GeSi7 in Amm2, No. 38, at 4.5 GPa by Tersoff (force field) → lowest optical phonon at the zone centre (negative if imaginary) 135.3 cm⁻¹
α-NiS in P63/mmc by CHGNet 0.3.0 (machine-learned potential) → lowest optical phonon at the zone centre (negative if imaginary) -150.9 cm⁻¹
LaNbS4 in I-4m2 by MACE-MPA-0 (machine-learned potential) → lowest optical phonon at the zone centre (negative if imaginary) -202.7 cm⁻¹
B3Al2NP4 in Cm, No. 8 by PET-OMAD-S (machine-learned potential) → lowest optical phonon at the zone centre (negative if imaginary) 44.91 cm⁻¹
HfNiGe in F-43m, No. 216, +2% isotropic strain within the (001) plane by DFT (r2SCAN) → lowest optical phonon at the zone centre (negative if imaginary) 181.3 cm⁻¹
WRe in Cmmm, No. 65 by SevenNet-l3i5 (machine-learned potential) → lowest optical phonon at the zone centre (negative if imaginary) 57.99 cm⁻¹
NaLiAg2Se2 in P4mm, No. 99 by DFT-PBEsol → lowest optical phonon at the zone centre (negative if imaginary) 42.36 cm⁻¹
RbI in P6_3/mmc, No. 194, at 1 GPa, starting from the wurtzite structure by DFT-PBE → lowest optical phonon at the zone centre (negative if imaginary) 21.56 cm⁻¹, mean electronic relative permittivity 2.415 [experiment: RbI (rock-salt, Fm-3m) at ambient pressure: electronic permittivity 2.63 (square of optical refractive index)]
zinc-blende CuCl, uniaxial strain ε = +2% along [001] by RPBE → lowest optical phonon at the zone centre (negative if imaginary) 98.21 cm⁻¹
FeCoNi in I4mm, No. 107 by EAM (force field) → lowest optical phonon at the zone centre (negative if imaginary) 179.8 cm⁻¹
CuO, 2D sheet, constrained to the SnO lattice by SevenNet-0 (machine-learned potential) (remark: doubtful) → lowest optical phonon at the zone centre (negative if imaginary) 214.3 cm⁻¹
NiAs-type CrTe in P63/mmc by PET-OMat-S (machine-learned potential) → lowest optical phonon at the zone centre (negative if imaginary) 103.8 cm⁻¹
cubic Cs2SnBr6, constrained to the Cs2SnCl6 lattice by DFT (LDA) → lowest optical phonon at the zone centre (negative if imaginary) 41.73 cm⁻¹
PbSiGe2 in P3m1, No. 156 by PET-OMat-S (machine-learned potential) → lowest optical phonon at the zone centre (negative if imaginary) 29.35 cm⁻¹
MgZnO2 in R-3m, No. 166, uniaxial strain ε = -2% along [0001] by DFT-PBEsol → lowest optical phonon at the zone centre (negative if imaginary) 174.1 cm⁻¹, mean electronic relative permittivity 4.014
BiSc3Se2Te4, 2D sheet by PET-MAD-S 1.6 (machine-learned potential) → lowest optical phonon at the zone centre (negative if imaginary) 38.71 cm⁻¹